{"formula": "orthorhombic magnesium manganite", "sg": "Imma", "case": "at T = 600 K", "xc": "r2SCAN+U", "lattice contribution to the thermal conductivity [W/m·K]": 8.1, "phonon thermal conductivity of the isotopically pure crystal [W/m·K]": 8.2, "phonon thermal conductivity for a grain size of 100 nm [W/m·K]": 6.0, "thermal diffusivity due to phonons [mm²/s]": 2.3, "constant-volume heat capacity [MJ/(m³ K)]": 3.59, "heat-capacity-weighted relative anharmonic linewidth (% of phonon frequency)": 2.0}
{"formula": "cubic SnPb₇Te₈", "sg": "Fm3̄m", "xc": "r2SCAN+rVV10", "Pb-projected ⟨ωph⟩ [cm^-1]": 54, "Sn-projected ⟨ωph⟩ [cm^-1]": 66, "Te-projected ⟨ωph⟩ [cm^-1]": 84}
{"formula": "triclinic C₁₄H₁₆N₂O₈Zn", "sg": "P1̄", "case": "n-type conduction", "xc": "r2SCAN+SOC", "Seebeck coefficient at room temperature and a carrier concentration of 1e+18 cm⁻³ [μV K⁻¹]": -626, "Seebeck coefficient at room temperature and a carrier concentration of 1e+19 cm⁻³ [μV K⁻¹]": -428, "Seebeck coefficient at room temperature and a carrier concentration of 1e+20 cm⁻³ [μV K⁻¹]": -230, "Seebeck coefficient at room temperature and a carrier concentration of 1e+21 cm⁻³ [μV K⁻¹]": -50}
{"formula": "CdI2-type VI2", "sg": "P-3m1", "case": "at 600 K", "xc": "r2SCAN+U+rVV10", "third- to second-order force ratio F3/F2 in percent at classical thermal displacements": 28, "percentage contribution of four-phonon processes to the scattering of heat-carrying phonons": 16, "coherence contribution to lattice thermal conductivity in percent": 1}